Computed values

crystal, case, functional, remark, "log10 of the net turnover frequency in s⁻¹ at 150 °C, neglecting competing reactions", "log10 of the net turnover frequency in s⁻¹ at 250 °C, neglecting competing reactions", "log10 of the net turnover frequency in s⁻¹ at 350 °C, neglecting competing reactions"
amorphous SiO2 with 4.1 OH per nm², "reaction O-H* + Hf(NMe2)4 → O-Hf(NMe2)3* + HNMe2 (Hf(NMe2)4 = tetrakis(dimethylamido)hafnium) at a full inhibitor layer of methanesulfonic acid (bound by MeSO3H + OH* → CH3SO3* + H2O; 3.4 per nm²), 1.45 nm² cell, gas at 10 Pa", transition-state theory on r²SCAN+rVV10, "not checked against measurements; from a constrained structure, not a true saddle; one patch of a glass that a learned potential made; the slab has a lower form; with estimated vibrations", -14.6, -12.8, -11.6
"amorphous Si3N4, surface groups: 4.3 NH2/nm² + 4.3 NH/nm²", "reaction Mo(CO)6 → MoC6O6(NH2)* (in which the surface's Si-N bond parts, with what it took from the surface in brackets) at a full inhibitor layer of acetylacetone (enol) (bound by Hacac + NH2* → C5H7O2* + NH3; 3.4 per nm²), less one molecule per cell,, 1.16 nm² cell, gas at 10 Pa", transition-state theory on rev-vdW-DF2//r²SCAN+rVV10, "not checked against measurements; an unconfirmed saddle; its edge-sharing tetrahedra may be unusually reactive; one patch of a glass that a learned potential made; the product can fall back, so it assumes a further step that takes 1 s; the slab has a lower form; with estimated vibrations", -17.8, -16.9, -16.4
bare TiN(100), "reaction Ru(EtCp)(dmpd) → Ru(dmpd)* + EtCp* (Ru(EtCp)(dmpd) = (2,4-dimethylpentadienyl)(ethylcyclopentadienyl)ruthenium) at a full inhibitor layer of butanethiol (bound by BuSH → C4H9S* + ½ H2; 5.6 per nm²), 1.78 nm² cell, gas at 10 Pa", transition-state theory on optB88-vdW//r²SCAN+rVV10, "not checked against measurements; a structure isn't fully relaxed; a surface atom is drawn up, over an unknown barrier; from a constrained structure, not a true saddle; its electronic state is in doubt; the final products' energy is unknown; the inhibitors move aside, over an unknown barrier; the reference layer relaxed to a lower form; with estimated vibrations", -86.3, -70.0, -58.9
clean (0001) facet of Ru, "reaction Ru(chd)(CO)3 → Ru(chd)(CO)3* (between the inhibitors; Ru(chd)(CO)3 = tricarbonyl(1,3-cyclohexadiene)ruthenium) at a full inhibitor layer of (dimethylamino)trimethylsilane (bound by SiMe3(NMe2) → SiC5H14N* + ½ H2; 1.9 per nm²), 1.57 nm² cell, gas at 10 Pa", transition-state theory on r²SCAN+rVV10, "not checked against measurements; from a constrained structure, not a true saddle; the inhibitors move aside, over an unknown barrier; the top may be a constrained point on the way into the layer; with estimated vibrations", 3.3, 2.3, 1.6